At the PET-MAD-S 1.6 (machine-learned potential) level, AgCdSn (I4mm) (remark: without LO-TO splitting) shows a maximum zone-center phonon frequency (no LO-TO splitting) of 116 cm⁻¹.
At the PET-MAD-S 1.6 (machine-learned potential) level, TaVMoRu (P4mm) (biaxially strained by +0.5% in the (100) plane) (remark: without LO-TO splitting) shows a maximum zone-center phonon frequency (no LO-TO splitting) of 273 cm⁻¹.
According to r2SCAN meta-GGA, Ti4Pt4Ge3Si (Pmm2) (remark: without LO-TO splitting) has a maximum zone-center phonon frequency (no LO-TO splitting) of 341 cm⁻¹.
According to PET-OMat-S (machine-learned potential), Be2CdZn3Te6 (P3m1) (remark: without LO-TO splitting) has a maximum zone-center phonon frequency (no LO-TO splitting) of 474 cm⁻¹.